{"compound": "outward diffusion of F at the Mo(100) surface", "system": "1.3 F atoms/nm², from its most stable site 2.15 to 4.3 Å deep to that up to 2.15 Å deep", "method": "r2SCAN+rVV10 on rescaled rev-vdW-DF2 geometries", "remark": "not checked against measurements", "overall barrier height excluding zero-point energy [eV]": 0.33}
{"compound": "bare amorphous InGaZnO4", "system": "etch step *In + *OH + HBr(g) → *In-Br + H2O(g) (HBr turning OH into H2O, with its Br going to In; once the site has reacted with 1 HBr), 1.16 nm² cell", "method": "RPBE//r2SCAN+rVV10", "remark": "not checked against measurements; a higher saddle may lie on the way; one patch of a glass that a learned potential made; other bonds change too; the path doesn't form the gaseous product; the reference surface relaxed to a lower form", "maximum energy climb along the path through desorption, from any state to a later one [eV]": 0.87}